Simulation summary

trigonal Sn2PbP2Se6 (P-3) | HSE06 hybrid DFT | calculated band gap 0.7 eV
rhombohedral Sr2RuGa (R3m) | GGA-PBEsol | formation energy -0.2 eV/atom
monoclinic HfTiAu2 (C2/m) | HISS | mean density of states in a window of roughly ±0.4 eV centred on E_F 0.329 states/eV per atom | spin polarization ratio near the Fermi energy -5.21 % | highest spin magnetic moment among all atomic sites 1.397 Bohr magnetons | energy of mixing ΔE_mix (reference states: TiAu and HfAu, both in space group Pmma) -110.7 meV/atom
monoclinic Sc5ZrRu6 (C2/m), Ti replacing Sc (Ti_Sc) (site 3 of 3), 1 in 10 | r2SCAN meta-GGA | cell parameter a 7.816 Å | b-axis length 13.54 Å | unit cell dimension c 4.520 Å | avg. dopant–NN distance (8 neighbors) 2.710 Å | change in average atomic volume -1.023 %
Rb2PdPtO4 (Amm2), (010) surface, 7.3 Å film | HSE06 hybrid DFT | mean density of states in a window of roughly ±0.2 eV centred on E_F 0.486 states/eV per atom
tetragonal PuOI (P4/nmm) | DFT-LDA | highest spin magnetic moment among all atomic sites 4.647 Bohr magnetons
monoclinic TiSn3S4Se4 (Pm) | HISS | calculated widest gap in the density of states around E_F 0.504 eV | calculated highest occupied to lowest unoccupied eigenvalue gap 0.504 eV
monoclinic copper diphosphide(001) surface (P2_1/c), 3.4 Å film | PBEsol+D3(BJ) (remark: doubtful: it includes the strain energy of another functional's geometry) | surface energy 1.4 J/m2
MnV2O4 (I41/amd) | PBEsol+DMFT (remark: not the ground state) | largest long-lived d-shell local moment in the paramagnetic state 4.801 Bohr magnetons | largest instantaneous d-shell moment m_inst 4.822 Bohr magnetons
Pt4Ni5, (100) film, about 8 Å thick ({110} on the underlying cubic axes), with Fe for the outermost Ni | GGA-PBEsol | net magnetization 1.1 μB/atom
orthorhombic Y2Ni2Sn (Immm) | HSE12 | mean density of states in a window of roughly ±0.2 eV centred on E_F 0.368 states/eV per atom
trigonal In2GaTe3 (P-3m1), neutral Te-on-Ga antisite defect (Te_Ga), 24-atom cell, from the pure elements | r2SCAN meta-GGA (remark: doubtful) | E_form 0.9 eV
monoclinic TiPt2CuAl2(110) surface (P2/m), 3.8 Å film | r2SCAN meta-GGA (remark: doubtful) | mean density of states in a window of roughly ±0.2 eV centred on E_F 0.691 states/eV per atom
IrAgBi2O8 (P2/m), neutral Ir-on-Bi antisite, 24-atom cell | r2SCAN meta-GGA | average outward breathing displacement of the defect's nearest neighbours -0.220 Å | maximum atomic displacement in the host lattice 0.372 Å
tetragonal silver gallium selenide (P-4m2) | HSE06 hybrid DFT | calculated widest gap in the density of states around E_F 0.924 eV | calculated highest occupied to lowest unoccupied eigenvalue gap 0.924 eV; vs experiment: AgGaSe2 (chalcopyrite, I-42d): band gap 1.83 eV (300 K)
monoclinic Na4Zn2FeCuF12 (Cm) | GGA-PBEsol (remark: doubtful: the cell and its end members may not have kept one structure) | energy of mixing ΔE_mix (reference states: Na2ZnFeF6 and Na2ZnCuF6, both in space group Amm2) -22.53 meV/atom
Ni6Cu3Sn2Sb (P-3m1), (10-10) surface, 3.6 Å film | PBEsol+DMFT | largest long-lived d-shell local moment in the paramagnetic state 0.184 Bohr magnetons | largest instantaneous d-shell moment m_inst 0.987 Bohr magnetons | effective mass enhancement 1.534
rhombohedral CaZnAsCl (R-3m), sheet, 1 layer | rVV10 | calculated smallest direct gap 0.730 eV
KCuFCl2 (I4/mcm) | r2SCAN meta-GGA | cell volume per atom 20 A^3/atom
orthorhombic CaMg5ZnCu (Imm2) | PET-OMat-S (machine-learned potential) | formation energy -0.1 eV/atom
monoclinic Ag2Au3Sn (C2) | GGA-PBEsol | formation energy -0.1 eV/atom
L10 NiCu, Co replacing Ni (Co_Ni), 1 in 16 | GGA-PBEsol | mean density of states in a window of roughly ±0.4 eV centred on E_F 1.391 states/eV per atom | spin polarization ratio near the Fermi energy -19.20 % | highest spin magnetic moment among all atomic sites 1.683 Bohr magnetons
TlInCdGeSe4 (I222) | r2SCAN meta-GGA (remark: doubtful: the cell and its end members may not have kept one structure) | energy of mixing ΔE_mix (reference states: Tl2CdGeSe4 and In2CdGeSe4, both in space group I-42m) 1.159 meV/atom
hexagonal Mg14YMn (P-6m2), Pb replacing Mg (Pb_Mg) (next to 12 Mg), 1 in 42 | optB88-vdW | mean density of states in a window of roughly ±0.4 eV centred on E_F 0.580 states/eV per atom | spin polarization ratio near the Fermi energy -17.96 % | total magnetic moment per cell 12.35 Bohr magnetons | highest spin magnetic moment among all atomic sites 3.707 Bohr magnetons